According to PBEsol, a (110)-oriented film of ScSbSe (approximately 11 Å thick, indexed in the ordered unit cell, with In on the outermost Sc sites) has an E<sub>vac</sub> − E<sub>F</sub> of 3.82 eV.
At the vdW-DF level, a neutral Pd self-interstitial in PdTl<sub>2</sub>F<sub>5</sub> (space group P4/mmm) (32-atom supercell, referenced to the pure elements) shows an energy of formation of 0.75 eV.
At the PBEsol level, Fe<sub>2</sub>Pt<sub>2</sub>Pd<sub>5</sub> (space group C2/m) shows a DOS within ~0.2 eV of E<sub>F</sub> of 0.894 states/eV per atom, an electron spin polarization in an energy window around E<sub>F</sub> of -18.43 % and a largest single-site spin moment (m<sub>max</sub>) of 3.199 μ_B.
At the PBEsol level, an In-for-Si substitution in SiWO<sub>5</sub> (space group C2/c) (1 of 4 replaced) shows a total spin moment per cell of 1 μ_B and a largest single-site spin moment (m<sub>max</sub>) of 0.102 μ_B.